Calculated properties

Formula  Space group  System  Method  Remark  Result
amorphous InGaZnO4  -  Zn atom (neighbours O at 1.96, 1.99, 2.12 and 2.43 Å; H at 1.62 Å; nearest metal Ga at 2.78 Å; 1.62 Å from the defect) at an O vacancy with one H 2.1 Å away (charge -1; as H on metal; the missing O was bonded to 1 Ga and 2 Zn; the metals nearest to the vacant site are Zn at 1.4 Å, Ga at 1.6 Å, Zn at 2.8 Å, Zn at 3.4 Å and Zn at 3.6 Å)  HSE06 ΔSCF on r²SCAN geometries  not checked against measurements; a learned potential made the glass; metals trap two of the electrons, and in HSE06 such forms are almost never as stable as charge +1; without the cell's charged background, about 0.2 eV higher per unit of positive charge  Zn 2p BE shift vs. mean Zn BE of the defect-free film -0.46 eV
CoCl2(10-14) with one added CoCl2 unit  -  ligand transfer Cl* + H(Me2amd) → Me2amd* + HCl (Me2amd = N,N'-dimethylacetamidinate), which hands Me2amd to the added Co atom (originally bonded to 4 Cl), lateral cell area of 1.49 nm²  HSE06-D3(BJ)//r²SCAN+rVV10  r2SCAN+rVV10 missed its lab check on barriers  E(TS) − E(adsorbed state) 1.72 eV; TS energy relative to separated reactants -0.49 eV; transition-state energy relative to the adsorbed products 0.40 eV; overall activation energy with desorption included, taken as the largest climb from any state to a later one 1.91 eV
silanol-terminated SiO2 (α-cristobalite, (101) face) with 4.9 single ≡Si–OH sites per nm²  -  surface O atom (bonded to H and Si, and to Zr of the adsorbate; level with the adsorbate-free surface's top heavy atom) beside the adsorbed product of the step O-Zr(NEtMe)3* + NH3 → O-Zr(NH2)(NEtMe)2* + HNEtMe (earlier: Zr(NEtMe)4 binds at O-H and loses NEtMe as HNEtMe), adsorbed at an areal density of 0.61/nm²  PBEsol ΔSCF on r²SCAN+rVV10 geometries  its lab check passed, but had no case like this; the product may have lower forms  O 1s BE (vs. E_vac of the adsorbate-free surface, one-point calibration to experiment) 538.86 eV; O 1s binding energy shift relative to the substrate peak 0.92 eV
the reaction SiICH2CHCH2* → CH2CHCH2* + SiI* on Co/Si-terminated CoSi2(110)  -  -  RPBE//rev-vdW-DF2  the surface itself rearranges  energy barrier for the surface reaction from the adsorbed initial state 0.95 eV
oxygen interstitial (O_i) in amorphous Ga-Zn oxide with Ga:Zn = 2:1  -  mean over 4 sites with 2 Ga + 2 Zn around the defect's anion, Fermi level at the conduction band minimum, against ½O2  HSE  a learned potential made the glass; not checked against measurements, and a related check on crystals missed  E_form, charge state -2 -2.28 eV
added Ir atom in a-Sc2O3  -  charge state 0, averaged over the lowest-energy site in each cell  DD-PBE0 on r²SCAN geometries  not checked against measurements; a learned potential made the glass  incorporation energy relative to an isolated Ir atom -2.93 eV
reaction ZnCl2 + (CH3)3CNH2 → Zn((CH3)3CNH)Cl + HCl in the gas phase  -  -  ωB97M-V//ωB97X-D3(BJ)  -  H(products) − H(reactants) at 298 K 101.6 kJ mol⁻¹; reaction free energy ΔG at 100 °C and 1 bar 100.0 kJ mol⁻¹; reaction free energy ΔG at 200 °C and 1 bar 100.0 kJ mol⁻¹; reaction free energy ΔG at 300 °C and 1 bar 99.9 kJ mol⁻¹; reaction free energy ΔG at 400 °C and 1 bar 99.8 kJ mol⁻¹
an O vacancy with added H and OH near the interface of HfO2/SiO2 on Si(001)  -  0.1 Å into the amorphous SiO2 from interface 1, the upper (001) face of Si against SiO2  HISS  one site in one model; a lower structure may be missing; not checked against measurements  energy of the passivation reaction with H2 and O2 molecules as atom reservoirs, Fermi level at the mid-gap of Si, exothermic < 0 -3.64 eV; passivation reaction energy (negative if exothermic) from H2O (Fermi level at mid-gap of Si) -0.88 eV
the reaction COOH* → CO2* + H* on Al-terminated NiAl(100)  -  -  rev-vdW-DF2  not checked against measurements  reaction energy with each species adsorbed separately -1.02 eV
wet-etch step in which HF2⁻(aq) cleaves the Si-Si bond of SiH3-SiH3 (cluster model of Si)  -  2 additional H2O treated explicitly, etchant at 1 mol dm⁻³, associative route as a second alternative to the lowest found  PBE0-D3(BJ)/SMD//B3LYP-D4  this method missed its lab check  Gibbs energy of activation at 25 °C taken as the largest increase from the reactants or any preceding minimum 106.6 kJ mol⁻¹
a Si dangling bond (backed by two O and one Si) near the interface of SiO2 on Si(111)  -  1.4 Å into the amorphous SiO2 from interface 1, total charge 0, reaction: Si• + H2O → Si-OH + H  RPBE + transition-state theory with a kT/h prefactor  one path at one site in one model; the bonds that change differ from those named; the released atom ends up bonded, not free; an end point may not be fully relaxed; only one step of a longer route, starting from an intermediate; not checked against measurements  decadic logarithm of the ZPVE-corrected rate constant of the reverse reaction in s⁻¹ at 125 °C 6.8; decadic logarithm of the ZPVE-corrected rate constant of the reverse reaction in s⁻¹ at 400 °C 9.5
YAG garnet  -  Cr_i, under the most favourable growth conditions for the dopant, Δμ_Cr = 0 eV relative to the elemental phase  r²SCAN with HSE06 band edges  a lower state may be missing; not checked against measurements  formation energy at the VBM for charge state +2 -2.80 eV; formation energy at the VBM for charge state +1 1.72 eV; formation energy at the VBM for charge state 0 7.77 eV
amorphous Ta2O5 with 4.7 OH groups/nm²  -  Cl atom (bonded to Hf; accepting an H bond from O; one of 3 alike) of intact adsorbed HfCl4, adsorbed at an areal density of 0.79/nm²  PBEsol ΔSCF on r²SCAN+rVV10 geometries  not checked against measurements; one small patch, and a learned potential made the glass; the surface is metastable, as it has a lower form  Cl 2p3/2 XPS chemical shift referenced to the Cl atom bonded to Hf in the free HfCl4 molecule -3.05 eV
amorphous Al2O3 on an amorphous InGaZn4O7 substrate  -  O atom (bonded to 3 Al at 1.82 to 1.88 Å and 1 Zn at 2.23 Å; 4.6 Å from the defect's centre; 0.2 Å into the amorphous Al2O3 from the interface) at an O vacancy (charge +2; 2.2 Å into the amorphous InGaZn4O7 from the interface) in a stack  PBEsol ΔSCF on HSE06 geometries  atoms' shifts narrowly missed their lab check; one small model of the interface  ΔEB(O 1s) relative to the same atom in the defect-free system 0.72 eV; initial-state O 1s binding energy shift relative to the same atom in the defect-free structure 0.85 eV; core-hole screening contribution to the O 1s shift with respect to the same atom in the absence of the defect -0.13 eV
Sc at the Σ3 (112)[1-10] coherent twin boundary in bcc Mo  -  substitutional at Mo site, 2.74 solute atoms/nm²  r²SCAN  the solute's site lies off the boundary plane  shortest scandium-molybdenum distance 2.80 Å; Bader charge qB of the Sc impurity 1.38 e; change in grain boundary normal expansion with respect to the clean boundary 0.06 Å
Os2Al3  I4/mmm  freestanding (101) thin film (t = 0.36 nm), 6 atomic planes thick, aluminum outermost on each side, initially 0.59 Å from the aluminum plane beneath, conduction along [010] at 300 K  PBEsol on rescaled r²SCAN geometries  not checked against measurements  width-normalized ballistic conductance at ΔEF = -0.2 eV 1.77 G₀/nm; width-normalized ballistic conductance at ΔEF = -0.1 eV 2.52 G₀/nm; width-normalized ballistic conductance at ΔEF = +0.1 eV 2.25 G₀/nm; width-normalized ballistic conductance at ΔEF = +0.2 eV 1.51 G₀/nm
wurtzite BeO doped with 41.7% Mg on the cation sites  -  stress-free, one Be28Mg20O48 SQS, homogeneous ferroelectric reversal along the path through the layered-hexagonal nonpolar reference  GGA-PBEsol  not checked against measurements  energy barrier to polarisation reversal, ΔEb 159.3 meV per formula unit; ΔE(reversed − initial), same dopant site occupancy 1.8 meV per formula unit
monoclinic HfO2  P21/c  S on O's site next to S on O's site, charge +2, on the O site with 3 Hf at 2.04 to 2.14 Å, atom: S with 1 S at 2.07 Å and 5 Hf at 2.42 to 3.32 Å, part of the defect  r²SCAN  -  S Bader charge q (ground state) -0.65 e
rocksalt MgO with 2 Li_Mg and 2 F_O per 16 f.u.  -  lowest arrangement found, stress-free, space group Fmmm, pseudocubic axes a ≤ b ≤ c, single domain at 0 K and fixed strain  r²SCAN+rVV10 with PBEsol's Born charges and ε∞  this method missed its lab check; r2SCAN+rVV10 misses the rise in permittivity seen in real (Be,Mg)O films  orientationally averaged static dielectric constant 9.32; static k-value in the a direction 9.51; static permittivity εb 9.23; static permittivity εc 9.23
amorphous InGaZnO_x (In/Ga/Zn molar ratio 5/1/6)  -  O atom (bonded to 1 In and 3 Zn; 3.09 Å from the defect) at two interstitial H from a split H2 (charge 0; as one H on metal and a hydroxyl; the metals nearest to either H are Zn at 1.7 Å, Zn at 1.8 Å, In at 2.7 Å, Zn at 2.7 Å and Zn at 2.7 Å)  LAK on r²SCAN geometries  such values missed their lab check; a learned potential made the glass; the sign means little, as η is near 1  nuclear quadrupole coupling constant C_Q of ¹⁷O 2.58 MHz
C atom in an interstitial position near the boundary between nitrided SiO2 and 4H-SiC polar faces  -  5.9 Å into the 4H-SiC from interface 1, the Si face, (0001), of 4H-SiC against nitrided SiO2, bonded to 1 C + 2 Si at charge +2, bonded to 1 C + 3 Si at charge -2  HSE  one site in one model; this method missed its lab check  isotropic C-13 hyperfine coupling of the atom with the most spin at charge state +1 22.9 MHz
the reaction Al(C2H5)3* → Al(C2H5)2* + C2H5* on Al-terminated Al3Ta(110) precovered with 7.2 Cl per nm²  -  1.4 nm² cell  RPBE//rev-vdW-DF2  the barrier may be far too high, as the path may not begin at the reactant's lowest pose; the surface itself rearranges; counts from the reactant's rearranged layer; the top may be too high, as its layer is in a higher form than the reactant's; may include a further rebuilding of the surface; it binds differently on the clean surface; the clean surface's value is doubtful  coverage-induced shift of the transition-state energy from its clean-surface value, both relative to the gas phase 0.87 eV
complex of one nitrogen vacancy and 2 hydrogen atoms near the interface of Al2O3 on GaN(0001)  -  4.1 Å from the Al2O3/Ga-face GaN(0001) interface (interface 1), on the GaN side  r²SCAN  one site in one model; not checked against measurements  binding energy (positive if bound) relative to 2 separate atoms of interstitial H 5.1 Å into the GaN (Fermi level at the VBM of GaN) 0.13 eV; binding energy (positive if bound) relative to 2 separate atoms of interstitial H 5.1 Å into the GaN (Fermi level at mid-gap of GaN) 1.90 eV; binding energy (positive if bound) relative to 2 separate atoms of interstitial H 5.1 Å into the GaN (Fermi level at the CBM of GaN) 3.74 eV
gaseous MoH4Cl  -  -  ωB97X-D3(BJ)  -  μ 0.76 D